Computed values

rev-vdW-DF2 predicts that Si substituting for one Rh atom in the first layer of the Rh(100) surface (remark: this method missed its lab check on pure metals) has an energy to replace one rhodium atom with silicon using the elemental solids as reservoirs of -1.78 eV and an energy of the impurity at this site relative to the same kind of site 3.7 Å deep (negative means more stable here) of -0.69 eV.
rev-vdW-DF2 predicts that Nb_Si in MoSi2(112) (tetragonal phase, Si termination, depth 0.5 Å) (structural relaxation displaces niobium from the site) (remark: this method missed its lab check on pure metals) has an energy to replace one silicon atom with niobium using the elemental solids as reservoirs of 1.05 eV and an energy of the impurity at this site relative to the same kind of site 4.4 Å deep (negative means more stable here) of -0.50 eV.
rev-vdW-DF2 predicts that the F_Mo defect 4.4 Å below the Mo(110) surface (structural relaxation displaces fluorine from the site) (remark: this method missed its lab check on pure metals) has an energy to replace one molybdenum atom with fluorine, referred to gaseous HF less half a molecule of H2 and to solid molybdenum of 3.67 eV.
RPBE on rescaled rev-vdW-DF2 geometries predicts that C in place of one Si atom 4.6 Å below the Si/Ti-terminated C54-TiSi2(131) surface (axes a < b < c, C relaxes off the site) (remark: the same calculation in rev-vdW-DF2 missed its lab check on pure metals) has a ΔEf(C_Si) vs. CH4(g) − 2 H2(g) and solid Si of 4.40 eV.